Task: estimate the DFT (r2SCAN) result for P on Se's site next to Re on W's site in 2H-WSe2 (space group P63/mmc) (2H polytype, at the measured lattice, charge 0, Cs symmetry, atom: the defect's P, with 1 Re and 2 W as neighbours).
Answer: highest local vibrational mode (LVM) frequency with only this atom allowed to move 369 cm⁻¹, single-atom vibrational frequency along the axis of intermediate stiffness with all other atoms frozen 326 cm⁻¹ and single-atom vibrational frequency in the softest direction with all other atoms frozen 320 cm⁻¹

Task: estimate the HSE06 at r2SCAN's lattice result for a vacancy–N defect pair (V_O–N_O) in hexagonal La2O3 (space group P-3m1) (charge -1, at a 4-fold site of O and a 6-fold site of O, Cs symmetry, atom: the defect's N, with 4 La as neighbours).
Answer: highest local vibrational mode (LVM) frequency with only this atom allowed to move 485 cm⁻¹

Task: estimate the DFT (r2SCAN) result for a P–B defect pair (P_Si–B_Ge) in zinc-blende Si0.5Ge0.5 (space group F-43m) (an ordered alloy, charge 0, C3v symmetry, atom: the defect's P, with 1 B and 3 Ge as neighbours).
Answer: highest local vibrational mode (LVM) frequency with only this atom allowed to move 315 cm⁻¹, single-atom vibrational frequency along the axis of intermediate stiffness with all other atoms frozen 314 cm⁻¹ and single-atom vibrational frequency in the softest direction with all other atoms frozen 303 cm⁻¹

Task: estimate the DFT (r2SCAN) result for a vacancy–C defect pair (V_P–C_P) in zinc-blende InP (space group F-43m) (charge 0, C1 symmetry, atom: the defect's C, with 4 In as neighbours).
Answer: highest local vibrational mode (LVM) frequency with only this atom allowed to move 551 cm⁻¹, single-atom vibrational frequency along the axis of intermediate stiffness with all other atoms frozen 517 cm⁻¹ and single-atom vibrational frequency in the softest direction with all other atoms frozen 467 cm⁻¹

Task: estimate the PBEsol at r2SCAN's lattice result for Si on Al's site in rhombohedral LaAlO3 (space group R-3c) (charge +1, S6 symmetry, atom: the defect's Si, with 6 O as neighbours).
Answer: highest local vibrational mode (LVM) frequency with only this atom allowed to move 479 cm⁻¹

Q: What does DFT (r2SCAN) give for a Ca–Be defect pair (Ca_Ga–Be_Ga) in β-Ga2O3 (charge -1, at a 4-fold site of Ga and a 6-fold site of Ga, C1 symmetry, atom: the defect's Be, with 4 O as neighbours)?
A: The highest local vibrational mode (LVM) frequency with only this atom allowed to move is 659 cm⁻¹, the single-atom vibrational frequency along the axis of intermediate stiffness with all other atoms frozen is 624 cm⁻¹ and the single-atom vibrational frequency in the softest direction with all other atoms frozen is 517 cm⁻¹.

Q: What does DFT (r2SCAN) give for a vacancy–N defect pair (V_P–N_P) in cubic GaP (charge +3, Cs symmetry, atom: the defect's N, with 4 Ga as neighbours)?
A: The highest local vibrational mode (LVM) frequency with only this atom allowed to move is 542 cm⁻¹, the single-atom vibrational frequency along the axis of intermediate stiffness with all other atoms frozen is 462 cm⁻¹ and the single-atom vibrational frequency in the softest direction with all other atoms frozen is 415 cm⁻¹.

Task: estimate the DFT (r2SCAN) result for O at the F position (O_F) in fluorite CaF2 (charge -1, Td symmetry, atom: the defect's O, with 4 Ca as neighbours).
Answer: highest local vibrational mode (LVM) frequency with only this atom allowed to move 426 cm⁻¹, single-atom vibrational frequency along the axis of intermediate stiffness with all other atoms frozen 423 cm⁻¹ and single-atom vibrational frequency in the softest direction with all other atoms frozen 421 cm⁻¹

Q: What does DFT (r2SCAN) give for a vacancy–S defect pair (V_N–S_N) in α-GaN (charge +1, C1 symmetry, atom: the defect's S, with 4 Ga as neighbours)?
A: The highest local vibrational mode (LVM) frequency with only this atom allowed to move is 378 cm⁻¹, the single-atom vibrational frequency along the axis of intermediate stiffness with all other atoms frozen is 362 cm⁻¹ and the single-atom vibrational frequency in the softest direction with all other atoms frozen is 339 cm⁻¹.

Task: estimate the DFT (r2SCAN) result for F at the O position (F_O) in wurtzite BeO (charge -1, Cs symmetry, atom: the defect's F, with 3 Be as neighbours).
Answer: highest local vibrational mode (LVM) frequency with only this atom allowed to move 607 cm⁻¹, single-atom vibrational frequency along the axis of intermediate stiffness with all other atoms frozen 354 cm⁻¹ and single-atom vibrational frequency in the softest direction with all other atoms frozen 294 cm⁻¹

Q: What does HSE06 at r2SCAN's lattice give for a P–B defect pair (P_Si–B_C) in 4H-SiC (4H polytype, charge 0, C3v symmetry, atom: the defect's B, with 1 P and 3 Si as neighbours)?
A: The highest local vibrational mode (LVM) frequency with only this atom allowed to move is 825 cm⁻¹.

Q: What does DFT (r2SCAN) give for a Ti–O defect pair (Ti_Al–O_N) in wurtzite AlN (space group P63mc) (charge -1, C1 symmetry, atom: the defect's O, with 3 Al and 1 Ti as neighbours)?
A: The highest local vibrational mode (LVM) frequency with only this atom allowed to move is 611 cm⁻¹, the single-atom vibrational frequency along the axis of intermediate stiffness with all other atoms frozen is 467 cm⁻¹ and the single-atom vibrational frequency in the softest direction with all other atoms frozen is 429 cm⁻¹.